crystal  space group  method  formation energy [eV per atom]  measured
TiNi  Pnma  r2SCAN  -0.40  TiNi (phase not stated): formation enthalpy = -67 kJ/mol (298 K)
MgHgIn4Se8  F-43m  r2SCAN+rVV10  -0.74  -
LiSn₂O₃(OH)₃  Pmn2₁  r2SCAN+rVV10  -1.67  -
Tl₄BaV₂O₈  R3̄m  r2SCAN  -2.11  -